First-principles data

compound; space group; functional; volume per atom [Å^3/atom]
lanthanum bismuth aluminum oxide LaBiAl2O6; P4/nbm, #125; vdW-DF-cx; 10.9